{"compound": "CuAl2-type FeGe2", "method": "DFT (r2SCAN)", "E_coh [eV per atom]": 4.05}
{"compound": "Na2Mg(CO3)2", "space_group": "R-3", "method": "r2SCAN+rVV10", "E_coh [eV per atom]": 5.40}
{"compound": "Mn2Al3Si3O14H3", "space_group": "P2_1/m", "method": "r2SCAN+rVV10", "E_coh [eV per atom]": 5.84}
{"compound": "MnGeP2 chalcopyrite", "method": "DFT (r2SCAN)", "E_coh [eV per atom]": 3.74}